| Crystal | Space group | Case | Theory | Result |
|---|---|---|---|---|
| hexagonal ScCo6Ge6 | P6/mmm, no. 191 | - | r2SCAN+DMFT at 600 K with a fixed double counting | sensitivity of the electrical resistivity to a factor-of-ten decrease in the assumed scattering rate 85 % |
| Fe3Al | Fm-3m | j: 0.35, double counting: fixed, bands: r2scan, kelvin: 600 | r2SCAN+DMFT at 600 K with J = 0.35 eV and a fixed double counting | sensitivity of the electrical resistivity to a factor-of-ten decrease in the assumed scattering rate 31 %; paramagnetic DMFT electronic thermal conductivity at 600 K 9.0 W/(m K) |
| cubic Co2ZnGe | Fm-3m, no. 225 | - | r2SCAN+DMFT at 600 K with a fixed double counting | sensitivity of the electrical resistivity to a factor-of-ten decrease in the assumed scattering rate 85 % |
| monoclinic Fe8Co2Si | C2/m, no. 12 | double counting: fixed, bands: r2scan, kelvin: 600 | r2SCAN+DMFT at 600 K with a fixed double counting | sensitivity of the electrical resistivity to a factor-of-ten decrease in the assumed scattering rate 5 %; DMFT-calculated S²/ρ in the PM phase at 600 K 0.0 μW/(cm K²); paramagnetic DMFT electronic thermal conductivity at 600 K 15.7 W/(m K) |
| hexagonal ZrMn2 | P63/mmc, no. 194 | - | r2SCAN+DMFT at 600 K with a fixed double counting | sensitivity of the electrical resistivity to a factor-of-ten decrease in the assumed scattering rate 10 %; paramagnetic DMFT electronic thermal conductivity at 600 K 10.3 W/(m K) |
| rhombohedral Zr2MnFe3 | R-3m, no. 166 | j: 1.1, double counting: fixed, bands: r2scan, kelvin: 600 | r2SCAN+DMFT at 600 K with J = 1.1 eV and a fixed double counting | sensitivity of the electrical resistivity to a factor-of-ten decrease in the assumed scattering rate 3 %; DMFT-calculated S²/ρ in the PM phase at 600 K 0.1 μW/(cm K²); paramagnetic DMFT electronic thermal conductivity at 600 K 11.2 W/(m K) |
| rhombohedral Hf2ZrCo9 | R-3m, no. 166 | - | r2SCAN+DMFT at 600 K with a fixed double counting | sensitivity of the electrical resistivity to a factor-of-ten decrease in the assumed scattering rate 64 % |
| orthorhombic HfFe6Ga6 | Immm, no. 71 | - | r2SCAN+DMFT at 600 K with a fixed double counting | sensitivity of the electrical resistivity to a factor-of-ten decrease in the assumed scattering rate 7 %; paramagnetic DMFT electronic thermal conductivity at 600 K 10.1 W/(m K) |
| Co2FeGa | Fm-3m | j: 0.7, double counting: fixed, bands: r2scan, kelvin: 600 | r2SCAN+DMFT at 600 K with J = 0.7 eV and a fixed double counting | sensitivity of the electrical resistivity to a factor-of-ten decrease in the assumed scattering rate 8 %; DMFT-calculated S²/ρ in the PM phase at 600 K 2.9 μW/(cm K²); paramagnetic DMFT electronic thermal conductivity at 600 K 9.4 W/(m K) |
| MnNiSi | Pnma | - | r2SCAN+DMFT at 600 K with a fixed double counting | sensitivity of the electrical resistivity to a factor-of-ten decrease in the assumed scattering rate 1 %; DMFT-calculated S²/ρ in the PM phase at 600 K 0.0 μW/(cm K²); DMFT electronic thermal conductivity κe at 600 K 7.25 W/(m K) |
| Fe3GaSi2 | P6/mmm | j: 1.15, double counting: fixed, bands: r2scan, kelvin: 600 | r2SCAN+DMFT at 600 K with J = 1.15 eV and a fixed double counting | sensitivity of the electrical resistivity to a factor-of-ten decrease in the assumed scattering rate 9 %; paramagnetic DMFT electronic thermal conductivity at 600 K 11.3 W/(m K) |
| rhombohedral Fe3ZnC | R-3m, no. 166 | - | r2SCAN+DMFT at 600 K with a fixed double counting | sensitivity of the electrical resistivity to a factor-of-ten decrease in the assumed scattering rate 20 %; DMFT-calculated S²/ρ in the PM phase at 600 K 0.0 μW/(cm K²); paramagnetic DMFT electronic thermal conductivity at 600 K 8.9 W/(m K) |